First-principles data

We ran DFT (r2SCAN) on N2 W1 Zn1 [P6_3mc] (temperature: 300) and found that its four-phonon contribution to the total scattering rate of heat-carrying phonons at room temperature (BTE, r2SCAN) is 11.1 % and its phonon MFP at 50% of cumulative κL at room temperature from the Boltzmann transport equation with r2SCAN is 43.3 nm.